According to DFT (r2SCAN), CaInGaO4 (Pnma) has a bulk modulus B$_{0}$ of 114 GPa.
According to DFT (r2SCAN), Nb$_{2}$TaCuBa$_{2}$O$_{10}$ (P4/mmm) has a bulk modulus B$_{0}$ of 141 GPa.
At the r2SCAN+U+rVV10 level, Mn13Si2I24 (P-3) shows a bulk modulus B$_{0}$ of 19 GPa.
At the DFT (r2SCAN) level, intermetallic Zr$_{4}$Ni$_{5}$Sn$_{4}$ (P-43m) shows a bulk modulus B$_{0}$ of 138 GPa.
According to r2SCAN+rVV10, Mo$_{2}$CCl$_{2}$ (P-3m1) has a bulk modulus B$_{0}$ of 67 GPa.
At the r2SCAN+rVV10 level, TiTa2Si6 (Cmcm) shows a bulk modulus B$_{0}$ of 158 GPa.
According to r2SCAN+U+rVV10, Ca2Mo3O8 (P-1) has a bulk modulus B$_{0}$ of 128 GPa.
According to DFT (r2SCAN), ZnNH$_{2}$F (Pmm2) has a bulk modulus B$_{0}$ of 41 GPa.
At the DFT (r2SCAN) level, SrHf20S12 (P2/m) shows a bulk modulus B$_{0}$ of 116 GPa.
According to DFT (r2SCAN), TiZn$_{2}$Sr$_{4}$BaN$_{6}$ (P4/nmm) has a bulk modulus B$_{0}$ of 83 GPa.
According to DFT (r2SCAN), intermetallic YPt$_{2}$Al (P6$_{3}$/mmc) has a bulk modulus B$_{0}$ of 137 GPa.
At the DFT (r2SCAN) level, intermetallic FeIr$_{2}$Be (Fm-3m) shows a bulk modulus B$_{0}$ of 267 GPa.